First-principles data

* clean SrO-terminated (001) surface of tetragonal SrTiO3, etch step ClF3(g) → ClF2 (on 3 Sr) + F (on 2 Sr) (ClF3 breaking its Cl-F bond), surface area of 1.21 nm² per cell: r²SCAN+rVV10 (remark: not checked against measurements; a spin crossing wasn't calculated; no saddle was found) activation barrier (from the start of the path) 0.00 eV
* a-TiSi2O6, reaction Si-O + H2O → Si-OH + H-O of one molecule with one Si-O bond, for cleavage of one typical 1.61 Å bond between the Si under attack (bound to 4 O) and the departing O (bound to 1 Si and 1 Ti, bond angle 139°): r²SCAN+rVV10 (remark: barely checked against measurements; a learned potential made the glass; other bonds change too; probably about 0.2 eV too low, to judge by coupled cluster on molecules; the search is unsure in glasses with a metal; the attacked bond doesn't fully break; a higher saddle may lie on the way) activation barrier (from the molecule's lowest state beside the bond) 1.35 eV
* hydrogen-terminated germanium (111) with one Ge-H bond per top-layer atom, etch step (*Ge)GeH2F → *GeH + GeHF(g) (GeHF leaving), simulation cell of 1.25 nm²: rev-vdW-DF2//r²SCAN+rVV10 (remark: r2SCAN+rVV10 missed its lab check on barriers) activation barrier 1.46 eV, overall barrier (largest rise from any state to a later one, desorption included) 1.52 eV
* Au(111) with a terrace F coverage of 0.9 nm⁻², etch step *AuF + *F → AuF2(g) (the Au is an adatom, and takes F from the terrace), surface area of 1.16 nm² per cell: rev-vdW-DF2//r²SCAN+rVV10 (remark: not checked against measurements) activation barrier 0.25 eV, reverse barrier (from the adsorbed products) 0.72 eV
* β-Si3N4(10-10) (NH2: 4.5 nm⁻², NH: 4.5 nm⁻²), etch step (*N)3Si(NH2) + HCl(g) → (*N)3SiCl + NH3(g) (HCl replacing NH2), simulation cell of 1.32 nm²: RPBE//r²SCAN+rVV10 (remark: r2SCAN+rVV10 missed its lab check on barriers; a higher saddle may lie on the way; a lower path may exist; a proton is already shared or passed in the adsorbed state; the saddle covers only a later part of the step) activation barrier (from the adsorbed state) 1.41 eV
* fluorinated monoclinic HfO2(-111) surface at a F coverage of 18.3 nm⁻², ligand transfer F* + SiBr4 → Br* + SiFBr3, which hands Br to a top Hf atom (originally bonded to 5 F and 3 O), surface area of 1.31 nm² per cell: HSE06-D3(BJ)//r²SCAN+rVV10 (remark: r2SCAN+rVV10 missed its lab check on barriers; a higher saddle may lie on the way; a lower path may exist; the starting site has a lower form; the surface is metastable, as it has a lower form) activation barrier (from the adsorbed state) 1.17 eV, transition-state energy (relative to the separated reactants) 0.47 eV, reverse barrier (from the adsorbed products) 0.54 eV
* InN(000-1) with adsorbed H, reaction Mg(C5H5)2(g) + H* → MgC5H5* + C5H6(g) (exchange with a surface group; the molecule's C atom bonds to the surface group's H atom, and the rest of the molecule stays on the surface) at a surface N atom, 0.75 ML H coverage, 1.30 nm² surface cell: HSE06-D3(BJ)//r²SCAN+rVV10 (remark: not checked against measurements; a lower path may exist; the saddle may be that of another motion) activation barrier (from the adsorbed state) 1.54 eV, transition-state energy (relative to the separated reactants) 0.16 eV, reverse barrier (from the adsorbed products) 0.11 eV, overall barrier (largest rise from any state to a later one, desorption included) 1.54 eV
* otherwise H-covered Ge(001)-2×1, reaction SiHCl3(g) → SiCl3* + H* (dissociative adsorption; SiCl3 goes to the Sn atom and H to the Ge atom) at the two atoms of one dimer (bare Ge and bare Sn), 2.56 nm² cell: RPBE//r²SCAN+rVV10 (remark: r2SCAN+rVV10 missed its lab check on barriers) activation barrier (from the adsorbed state) 0.79 eV, transition-state energy (relative to the separated reactants) 1.05 eV, reverse barrier 1.58 eV, overall barrier (largest rise from any state to a later one) 1.05 eV
* Si0.5Ge0.5(100) with OH-terminated Si and H-terminated Ge on every dimer, on alternate sides of the row, reaction O-H* + InMe3 → O-InMe2* + CH4 (first ligand exchange), A = 1.22 nm² per surface cell: ωB97M-V//r²SCAN+rVV10 with a CCSD(T) cluster correction (remark: r2SCAN+rVV10 missed its lab check on barriers; one random arrangement of the alloy) activation barrier (from the adsorbed state) 0.96 eV, transition-state energy (relative to the separated reactants) -0.11 eV, reverse barrier (from the adsorbed products) 1.53 eV
* wurtzite-phase ZnO(10-10) carrying 3.0 terminal OH/nm², 3.0 bridging OH/nm² and 3.0 H2O/nm², reaction O-H* + Sn(NMe2)4 → O-Sn(NMe2)3* + HNMe2 (first ligand exchange), A = 1.34 nm² per surface cell: RPBE//r²SCAN+rVV10 (remark: r2SCAN+rVV10 missed its lab check on barriers; a barrierless path may exist) activation barrier (from the adsorbed state) -0.02 eV, transition-state energy (relative to the separated reactants) 1.09 eV, reverse barrier (from the adsorbed products) 0.16 eV, overall barrier (largest rise from any state to a later one, desorption included) 1.11 eV
* hydrogenated amorphous silicon carbide (SiC:H) with 42% H (modelled as Si40C44H60), reaction Si-Si + HBr → Si-Br + H-Si of one molecule with one Si-Si bond, at the bond with the lowest transition state found: PBE0-D3(BJ) on r²SCAN+rVV10 geometries (remark: barely checked against measurements; the glass is a bond-switching model; probably about 0.2 eV too low, to judge by coupled cluster on molecules) activation barrier (from the molecule's lowest state beside the bond) 1.03 eV
* β-ZrF4(100) slab with one ZrF4 unit added, ligand transfer F* + AlCl(CH3)2 → CH3* + AlFCl(CH3), which hands CH3 to the added Zr atom (originally bonded to 6 F), surface area of 1.54 nm² per cell: rev-vdW-DF2//r²SCAN+rVV10 (remark: r2SCAN+rVV10 missed its lab check on barriers; a higher saddle may lie on the way; a lower path may exist; a surface atom is also pulled from its site) activation barrier (from the adsorbed state) 1.07 eV, transition-state energy (relative to the separated reactants) -0.28 eV, reverse barrier (from the adsorbed products) 0.87 eV
* α-cristobalite SiO2(101) at a hydroxyl coverage of 4.9 nm⁻² (one OH per silanol Si), reaction O-SnCl3* + H2O → O-SnCl2(OH)* + HCl (co-reactant's ligand exchange; following O-H* + SnCl4 → O-SnCl3* + HCl; the grafted Sn is bonded to one O of the surface), in-plane supercell area of 1.63 nm²: HSE06-D3(BJ)//r²SCAN+rVV10 with a ωB97M-V cluster correction (remark: r2SCAN+rVV10 missed its lab check on barriers) activation barrier (from the adsorbed state) 1.10 eV, transition-state energy (relative to the separated reactants) 0.08 eV, reverse barrier (from the adsorbed products) 0.11 eV, overall barrier (largest rise from any state to a later one, desorption included) 1.42 eV
* otherwise clean AlN(10-10), reaction H2(g) + C2H5* → H* + C2H6(g) (exchange with a surface group; the molecule's H atom bonds to the surface group's C atom, and the rest of the molecule stays on the surface) at a surface Al atom, a neighbouring N bears H, 1.23 nm² cell: rev-vdW-DF2//r²SCAN+rVV10 (remark: not checked against measurements) activation barrier (from the adsorbed state) 0.84 eV, transition-state energy (relative to the separated reactants) 0.62 eV, reverse barrier (from the adsorbed products) 1.13 eV
* clean GaAs(110) surface, reaction H2Se(g) → SeH* + H* (dissociative adsorption; SeH goes to the Ga atom and H to the As atom) at two bonded surface atoms (bare Ga and bare As), A = 1.35 nm² per surface cell: RPBE//r²SCAN+rVV10 (remark: r2SCAN+rVV10 missed its lab check on barriers) activation barrier (from the adsorbed state) 0.73 eV, transition-state energy (relative to the separated reactants) 0.49 eV, reverse barrier 0.96 eV
* Ru(10-10) with a terrace Cl coverage of 6.5 nm⁻², etch step *RuCl3 + *Cl → RuCl4(g) (the Ru is an adatom, and takes Cl from the terrace), surface area of 0.92 nm² per cell: RPBE//r²SCAN+rVV10 (remark: not checked against measurements; its electronic state is in doubt; r2SCAN+rVV10's magnetism here may be an artefact) activation barrier 0.48 eV, reverse barrier (from the adsorbed products) 0.17 eV